Sc2Zr3C3O3 (P21/m), (001) surface
functional: DFT (r2SCAN)
E_vac − E_F: 5.02 eV

monoclinic Sn5Cu6(100) surface
functional: RPBE
E_vac − E_F: 4.25 eV

NiPd2Si3 (Pnma), (013) surface, no spin
functional: DFT (r2SCAN)
E_vac − E_F: 4.79 eV

NiCoW4B4(121) surface (#47), spin-unpolarized
functional: DFT (r2SCAN)
E_vac − E_F: 4.66 eV

Ga3Ir4Ti(211) surface (#229)
functional: DFT (r2SCAN)
E_vac − E_F: 4.92 eV

Pt2IrZr(001) surface (#123)
functional: DFT (r2SCAN)
E_vac − E_F: 4.59 eV

SnBa6O2(11-2) surface (#12)
functional: r2SCAN+rVV10
E_vac − E_F: 2.31 eV

Zr3Mg2N5(20-3) surface (#12)
functional: DFT (r2SCAN)
E_vac − E_F: 2.37 eV